Zr-doped InGaZnO4 (R3m, 25% of In sites substituted, 3.1×10²¹ cm⁻³) (Ga and Zn ordered into separate layers, periodic impurities in the neutral charge state, lattice vectors from r2SCAN before doping, SOC off) was studied in TASK on r²SCAN geometries (remark: the same calculation in HSE06 missed its lab check), where its theoretical host band gap change from the same number of free electrons alone (jellium countercharge, no dopant atoms) equals -0.074 eV, its optical bandgap increase of the undoped host with as many excess electrons in a homogeneous neutralizing background equals 1.866 eV, its Drude effective mass of the pure host with as many conduction electrons on a homogeneous positive background equals 0.649 mₑ and its unscreened ωp of the jellium-compensated pristine host at equal electron concentration equals 2.55 eV.
Within TASK on r²SCAN geometries, 4H-SiC (space group P6₃mc) with 1.56% of the C atoms replaced by P (7.6×10²⁰ cm⁻³) (charge-neutral periodic doping, hexagonal site bonded to 4 silicon atoms, cell fixed to the undoped r2SCAN lattice, dopant site symmetry 3m, no spin-orbit interaction) (remark: the same calculation in HSE06 missed its lab check; another form is close in energy, and other methods may prefer it) is found to have a theoretical host band gap change from the same number of free electrons alone (jellium countercharge, no dopant atoms) of -0.020 eV, a Drude effective mass of the pure host with as many conduction electrons on a homogeneous positive background of 0.407 mₑ and an unscreened ωp of the jellium-compensated pristine host at equal electron concentration of 1.60 eV.
Within HSE06 on r²SCAN geometries, Ge (Fd-3m) with Te on 3.12% of the Ge sites (1.4×10²¹ cm⁻³) (periodic array of neutral dopants, at the undoped r2SCAN lattice, no spin-orbit coupling, conduction band edge taken at L) (remark: this method missed its lab check; the band edge that is followed isn't the host's outermost in this method) is found to have a theoretical host band gap change from the same number of free electrons alone (jellium countercharge, no dopant atoms) of -0.057 eV.
InP (F-43m) with Be on 3.7% of the In sites (7.3×10²⁰ cm⁻³) (periodic array of neutral dopants, at the undoped r2SCAN+rVV10 lattice, no spin-orbit coupling) was studied in HSE06 on r²SCAN geometries (remark: this method missed its lab check), where its theoretical band gap change of the undoped host at the same hole concentration in a jellium background equals -0.012 eV, its optical bandgap increase of the undoped host with as many holes in a homogeneous neutralizing background equals 0.377 eV, its m*_opt (undoped host + jellium, same hole concentration) equals 0.496 mₑ and its unscreened free-carrier plasma energy of the dopant-free host under p-type jellium doping to the same carrier concentration equals 1.42 eV.
F-43m SiGe containing 8.7×10²⁰ cm⁻³ of Bi_Si defects (3.7% of Si sites) (ordered alloy, periodically repeated neutral dopants, lattice constants fixed at the undoped r2SCAN values, no SOC) was studied in TASK on r²SCAN geometries (remark: the same calculation in HSE06 missed its lab check), where its theoretical host band gap change from the same number of free electrons alone (jellium countercharge, no dopant atoms) equals -0.029 eV, its Drude effective mass of the pure host with as many conduction electrons on a homogeneous positive background equals 0.359 mₑ and its unscreened ωp of the jellium-compensated pristine host at equal electron concentration equals 1.82 eV.
Within LAK on r²SCAN geometries, heavily silicon-doped β-Ga2O3 (C2/m) with dopants occupying 8.33% of the gallium sites (3.2×10²¹ atoms/cm³) (uncharged dopants in a regular array, each next to 4 oxygen atoms, r2SCAN lattice as before doping, SOC ignored) (remark: the same calculation in HSE06 missed its lab check) is found to have a theoretical host band gap change from the same number of free electrons alone (jellium countercharge, no dopant atoms) of -0.023 eV, an optical bandgap increase of the undoped host with as many excess electrons in a homogeneous neutralizing background of 1.880 eV, a Drude effective mass of the pure host with as many conduction electrons on a homogeneous positive background of 0.585 mₑ and an unscreened ωp of the jellium-compensated pristine host at equal electron concentration of 2.73 eV.
Within HSE06 on r²SCAN geometries, GaN (P63mc) with Se on 2.78% of the N sites (1.2×10²¹ cm⁻³) (periodic array of neutral dopants, at the undoped r2SCAN lattice, no spin-orbit coupling) (remark: this method missed its lab check) is found to have a theoretical host band gap change from the same number of free electrons alone (jellium countercharge, no dopant atoms) of -0.132 eV, an optical bandgap increase of the undoped host with as many excess electrons in a homogeneous neutralizing background of 1.437 eV, a Drude effective mass of the pure host with as many conduction electrons on a homogeneous positive background of 0.436 mₑ and an unscreened ωp of the jellium-compensated pristine host at equal electron concentration of 1.96 eV.
4H-SiC (space group P6₃mc) with 1.56% of the Si atoms replaced by Ga (7.6×10²⁰ cm⁻³) (charge-neutral periodic doping, hexagonal site bonded to 4 carbon atoms, cell fixed to the undoped r2SCAN lattice, dopant site symmetry 3m, no spin-orbit interaction) was studied in r²SCAN (remark: the same calculation in HSE06 missed its lab check; another form is close in energy, and other methods may prefer it), where its theoretical band gap change of the undoped host at the same hole concentration in a jellium background equals 0.019 eV, its m*_opt (undoped host + jellium, same hole concentration) equals 1.11 mₑ and its unscreened free-carrier plasma energy of the dopant-free host under p-type jellium doping to the same carrier concentration equals 0.971 eV.